DFT results

Crystal & Space group & Case & Method & Photon energy at which the absorption coefficient reaches 1 μm⁻¹ [eV] \\
\hline
ZnMg2Te3 & Cc & gap: own, wavelength: 589, thickness: 500 & r²SCAN with independent particles and HSE06's gap, where absorption reaches 1 per μm & 2.89 \\